Calculated properties

r2SCAN gives a (11-1)-oriented surface of CaIrO<sub>4</sub> [P2<sub>1</sub>] (top layer O, then O, O and Ca) a workfunction of 5.89 eV.

r2SCAN+U gives a substitutionally disordered alloy of Sr<sub>0.875</sub>Ca<sub>0.125</sub>V<sub>4</sub>O<sub>9</sub> [P4/n] a mean atomic volume of 13.1 Å^3/atom.

r2SCAN gives a (010)-oriented surface of Ag<sub>5</sub>SiO<sub>4</sub> [Pnnm] (top layer O, then 2 O, from the bulk band edges) an E<sub>vac</sub> − E<sub>CBM</sub> of 5.04 eV.

HSE06 predicts that Nb on the Si site in BeSiAsP [Cc] has a (+/0) CTL above the VBM of 0.33 eV, a (+/0) CTL below the CBM of 1.38 eV, a (0/−) CTL above the VBM of 1.24 eV and a (0/−) CTL below the CBM of 0.47 eV.